First-principles data

With r2SCAN+rVV10, we obtain for La,Gd-codoped m-HfO2 (P21/c), 6.25% La and 6.25% Gd per cation site, compensating V_O on 3.12% of O sites (stress-free, one quasi-random Hf28La2Gd2O62 cell) a mean Bader charge of La of 2.14 e, a mean Bader charge of Hf of 2.71 e, a mean Bader charge of Gd of 2.20 e and a mean Bader charge of O of -1.36 e.
Calculations on ZrO2 in the tetragonal P42/nmc phase with 12.5% lanthanum and 12.5% niobium substitution on the cation sublattice (stress-free, one quasi-random Zr24La4Nb4O64 cell) with r2SCAN+rVV10 (remark: the tetragonal cell is distorted, and is tetragonal only on average) yield a mean Bader charge of La of 2.16 e, a mean Bader charge of Zr of 2.69 e, a mean Bader charge of Nb of 2.82 e and a mean Bader charge of O of -1.32 e.
Calculations on t-ZrO2:La (P42/nmc) with 12.5% La on the cation sublattice and 3.12% charge-compensating V_O on the O sublattice (clamped to the polar phase's (001) plane at +2% biaxial strain, in its own lowest orientation, one quasi-random Zr28La4O62 cell) with r2SCAN+rVV10 (remark: the tetragonal cell is distorted, and is tetragonal only on average) yield a mean Bader charge of La of 2.16 e, a mean Bader charge of Zr of 2.68 e and a mean Bader charge of O of -1.35 e.
With r2SCAN+rVV10, we obtain for La/Ta co-substituted ZrO2 (monoclinic, P21/c) with cation fractions of 12.5% and 12.5%, respectively (stress-free, one quasi-random Zr24La4Ta4O64 cell) a mean Bader charge of La of 2.13 e, a mean Bader charge of Zr of 2.68 e, a mean Bader charge of Ta of 3.02 e and a mean Bader charge of O of -1.33 e.
Calculations on ZrO2 in the tetragonal P42/nmc phase with 6.25% lanthanum and 6.25% tantalum substitution on the cation sublattice (clamped to the polar phase's (001) plane at +2% biaxial strain, in its own lowest orientation, one quasi-random Zr28La2Ta2O64 cell) with r2SCAN+rVV10 (remark: the tetragonal cell is distorted, and is tetragonal only on average) yield a mean Bader charge of La of 2.17 e, a mean Bader charge of Zr of 2.69 e, a mean Bader charge of Ta of 3.01 e and a mean Bader charge of O of -1.34 e.
With r2SCAN+rVV10, we obtain for tetragonal (P42/nmc) ZrO2 co-doped with La on 6.25% and Ga on 6.25% of the cation sites, with compensating vacancies on 3.12% of the O sites (stress-free, one quasi-random Zr28La2Ga2O62 cell) a mean Bader charge of La of 2.16 e, a mean Bader charge of Zr of 2.69 e, a mean Bader charge of Ga of 1.95 e and a mean Bader charge of O of -1.35 e.
With r2SCAN+rVV10, we obtain for cation–anion co-doped tetragonal HfO2 (P42/nmc) with La on 12.5% of cation sites and F on 6.25% of anion sites (stress-free, one quasi-random Hf28La4O60F4 cell) (remark: the tetragonal cell is distorted, and is tetragonal only on average) a mean Bader charge of La of 2.15 e, a mean Bader charge of Hf of 2.73 e, a mean Bader charge of O of -1.37 e and a mean Bader charge of F of -0.81 e.
Calculations on antipolar orthorhombic (Pbca) ZrO2 with La on 6.25% of the cation sites and Nb on 6.25% of the cation sites (stress-free, one quasi-random Zr28La2Nb2O64 cell) with r2SCAN+rVV10 yield a mean Bader charge of La of 2.15 e, a mean Bader charge of Zr of 2.69 e, a mean Bader charge of Nb of 2.88 e and a mean Bader charge of O of -1.33 e.
Calculations on polar orthorhombic (Pca21) ZrO2 with La on 6.25% of the cation sites, Si on 3.12% of the cation sites and compensating vacancies on 1.56% of the O sites (stress-free, one quasi-random Zr29La2SiO63 cell) with r2SCAN+rVV10 yield a mean Bader charge of La of 2.15 e, a mean Bader charge of Zr of 2.69 e, a mean Bader charge of Si of 3.30 e and a mean Bader charge of O of -1.36 e.
With r2SCAN+rVV10, we obtain for tetragonal (P42/nmc) ZrO2 co-doped with La on 12.5% and Ge on 6.25% of the cation sites, with compensating vacancies on 3.12% of the O sites (stress-free, one quasi-random Zr26La4Ge2O62 cell) (remark: the tetragonal cell is distorted, and is tetragonal only on average) a mean Bader charge of La of 2.15 e, a mean Bader charge of Zr of 2.69 e, a mean Bader charge of Ge of 2.49 e and a mean Bader charge of O of -1.34 e.
Calculations on La,Ce-codoped m-ZrO2 (P21/c), 12.5% La and 6.25% Ce per cation site, compensating V_O on 3.12% of O sites (stress-free, one quasi-random Zr26La4Ce2O62 cell) with r2SCAN+rVV10 yield a mean Bader charge of La of 2.15 e, a mean Bader charge of Zr of 2.67 e, a mean Bader charge of Ce of 2.39 e and a mean Bader charge of O of -1.34 e.
Calculations on monoclinic (P21/c) Hf0.5Zr0.5O2 with La on 3.12% of the cation sites, Ga on 3.12% of the cation sites and compensating vacancies on 1.56% of the O sites (stress-free, one quasi-random Hf15Zr15LaGaO63 cell) with r2SCAN+rVV10 yield a mean Bader charge of La of 2.13 e, a mean Bader charge of Hf of 2.72 e, a mean Bader charge of Zr of 2.68 e, a mean Bader charge of Ga of 2.03 e and a mean Bader charge of O of -1.35 e.
Calculations on O-deficient, La-doped monoclinic Hf0.5Zr0.5O2 (P21/c), 12.5% of cation sites holding La and 3.12% of O sites empty for charge neutrality (clamped to the polar phase's (001) plane at 0% biaxial strain, in its own lowest orientation, one quasi-random Hf14Zr14La4O62 cell) with r2SCAN+rVV10 yield a mean Bader charge of La of 2.15 e, a mean Bader charge of Hf of 2.71 e, a mean Bader charge of Zr of 2.67 e and a mean Bader charge of O of -1.35 e.
Calculations on polar orthorhombic (Pca21) HfO2 with La on 6.25% of the cation sites, Al on 6.25% of the cation sites and compensating vacancies on 3.12% of the O sites (stress-free, one quasi-random Hf28La2Al2O62 cell) with r2SCAN+rVV10 (remark: the polar phase is strongly distorted) yield a mean Bader charge of La of 2.15 e, a mean Bader charge of Hf of 2.72 e, a mean Bader charge of Al of 2.59 e and a mean Bader charge of O of -1.38 e.